Simulation summary

SevenNet-l3i5 (machine-learned potential) run on Ir7Pt (space group Cmmm), Pd_Pt, substituted fraction x = 1/4 finished: substitution energy = 0.16 eV
MACE-MPA-0 (machine-learned potential) run on As2Ga4PSb (space group R3m), Ge_Sb, substituted fraction x = 1/4 finished: substitution energy = 0.15 eV
LDA run on Ge3N8Si3 (space group R3), Al_Ge, substituted fraction x = 1/6 finished: substitution energy = -1.23 eV
PW91 run on YNi2Si2 (space group I4/mmm), In substituting for Si, 1 in 10 (remark: doubtful: it includes the strain energy of another functional's geometry) finished: substitution energy = 1.92 eV
PBE run on fluorite-type cobalt disilicide, Bi_Si, substituted fraction x = 1/16 finished: substitution energy = 3.19 eV
MACE-MPA-0 (machine-learned potential) run on Fe2CoNiB4 (space group Pm), Mn substituting for Fe (site 1 of 2), 1 in 8 finished: substitution energy = -0.21 eV
LDA run on BaSrTiSnO6 (space group F-43m), La substituting for Ba, 1 in 4 (remark: doubtful) finished: substitution energy = -0.18 eV
PBE+D3(BJ) run on Mo4S3Se4Te (space group Cm), Sb_Se (site 1 of 4), substituted fraction x = 1/8 finished: substitution energy = 1.92 eV
PBEsol run on anhydrite (anhydrous calcium sulfate), Ag_Ca, substituted fraction x = 1/8 finished: substitution energy = 8.62 eV
r2SCAN run on TaTi3Si4 (space group Pmmm), W substituting for Ti (site 2 of 3), 1 in 12 finished: substitution energy = 1.12 eV
PBE run on zinc germanium dinitride (space group P3m1), C_N (next to 1 Ge and 3 Zn), substituted fraction x = 1/18 finished: substitution energy = 2.63 eV
r2SCAN run on CdKSb (space group P4/nmm), Ge_Sb, substituted fraction x = 1/8 finished: substitution energy = 1.25 eV
PBEsol run on GeS2Sb2Te2 (space group R3m), Sn_Ge, substituted fraction x = 1/4 (remark: doubtful: it includes the strain energy of another functional's geometry) finished: substitution energy = -0.28 eV
PET-MAD-S 1.6 (machine-learned potential) run on Hf2N5Ti2Zr (space group C2/m), Sn_Ti, substituted fraction x = 1/6 finished: substitution energy = 5.66 eV
MACE-MPA-0+D3(BJ) (machine-learned potential) run on Mg2HgZn3S6 (space group P3m1), Li substituting for Zn (site 2 of 3), 1 in 9 finished: substitution energy = -0.20 eV
LDA run on Co2NiRuSi8 (space group P4/mmm), Al_Co, substituted fraction x = 1/4 (remark: doubtful: it includes the strain energy of another functional's geometry) finished: substitution energy = 2.32 eV
PET-OMAD-S (machine-learned potential) run on CGe4Sn (space group P3m1), Sb_Sn, substituted fraction x = 1/4 finished: substitution energy = 0.19 eV
PET-MAD-S 1.6 (machine-learned potential) run on N4NbTaZr2 (space group Pmm2), Hf_Nb, substituted fraction x = 1/4 finished: substitution energy = -1.21 eV
PW91 run on F3LiNa2 (space group P-3m1), Mn_Li, substituted fraction x = 1/4 (remark: doubtful: it includes the strain energy of another functional's geometry) finished: substitution energy = 4.61 eV
PBEsol run on AlBN2 (space group P3m1), Mg_Al (site 1 of 2), ε_biaxial = -2%, strain plane (0001) in the ordered-cell basis, doping level 1/8 finished: substitution energy = 3.41 eV
AM05 run on BST 50/50 (space group P4mm), Zr_Ti (6-fold site), substituted fraction x = 1/6 (remark: doubtful: it includes the strain energy of another functional's geometry) finished: substitution energy = -0.47 eV
MACE-MPA-0 (machine-learned potential) run on FeNi6Pt (space group Fm-3m), Au_Pt, substituted fraction x = 1/4 finished: substitution energy = 0.95 eV
PBE run on Al3As4B (space group Amm2), Si_B, substituted fraction x = 1/4 (remark: doubtful: it includes the strain energy of another functional's geometry) finished: substitution energy = -0.79 eV
PET-OMat-S (machine-learned potential) run on Al3In2N6Sc (space group P3m1), Sn_In (site 1 of 2), substituted fraction x = 1/6 finished: substitution energy = -0.04 eV
PET-OMat-S (machine-learned potential) run on BeCd3S6Zn2 (space group P3m1), Al_Cd (site 1 of 3), substituted fraction x = 1/9 finished: substitution energy = -0.55 eV
RPBE+D3 run on SiC7 (space group P-42m), B substituting for C (site 1 of 3), under +0.8% of biaxial strain in the (001) plane, 1 in 28 (remark: doubtful: it includes the strain energy of another functional's geometry) finished: substitution energy = 0.34 eV
PBE+D3(BJ) run on Br2CdI2Mg (space group Pmm2), S_I (next to 2 Cd), substituted fraction x = 1/8 finished: substitution energy = 1.89 eV
PBE+D3(BJ) run on tungsten sulfide selenide (space group P-6m2), Te_S, substituted fraction x = 1/8 finished: substitution energy = 1.35 eV
PBE run on AlGaNP (space group P3m1), Pb_Ga, substituted fraction x = 1/9 (remark: doubtful: it includes the strain energy of another functional's geometry) finished: substitution energy = 3.25 eV
PET-OMat-S (machine-learned potential) run on epsilon-Ag3Sn (space group Pmmn), Zn_Ag (site 1 of 2), substituted fraction x = 1/24 finished: substitution energy = 0.14 eV
r2SCAN run on zinc-blende ZnS (space group F-43m), Se_S, substituted fraction x = 1/16 finished: substitution energy = 0.36 eV
PBE+D3 run on wurtzite carborundum, P_C, substituted fraction x = 1/18 (remark: doubtful: it includes the strain energy of another functional's geometry) finished: substitution energy = 2.90 eV